Ca2 La1 Te8 Y5 (R-3m) by r2SCAN+rVV10 => intermediate-to-maximum principal plasma frequency ratio 1, solar absorptance αs (flat surface) 56 %, visible light transmission (VLT) at 200 nm film thickness 3 %, plasmonic figure of merit −ε′/ε″ at 555 nm 0.00, reflectance (555 nm) 12 %, polarization-dependent reflectance difference (555 nm) 7 points
O9 Sr3 V2 W1 (P4/mmm) by r2SCAN => intermediate-to-maximum principal plasma frequency ratio 0.62, solar absorptance αs (flat surface) 60 %, visible light transmission (VLT) at 10 nm film thickness 77 %, plasmonic figure of merit −ε′/ε″ at 633 nm 0.00, reflectance (633 nm) 14 %, mean imaginary relative permittivity ε″ due to interband transitions in the 800–2500 nm range 7.3
Al1 Si1 Zr2 (Amm2) by r2SCAN+rVV10 => intermediate-to-maximum principal plasma frequency ratio 0.72, solar absorptance αs (flat surface) 50 %, visible light transmission (VLT) at 10 nm film thickness 26 %, plasmonic figure of merit −ε′/ε″ at 633 nm 0.00, reflectance (633 nm) 46 %, polarization-dependent reflectance difference (633 nm) 8 points
Ge1 N4 Ti5 (P63/mmc) by r2SCAN => intermediate-to-maximum principal plasma frequency ratio 0.93, solar absorptance αs (flat surface) 32 %, visible light transmission (VLT) at 10 nm film thickness 32 %, plasmonic figure of merit −ε′/ε″ at 800 nm 1.09, reflectance (800 nm) 78 %, polarization-dependent reflectance difference (800 nm) 4 points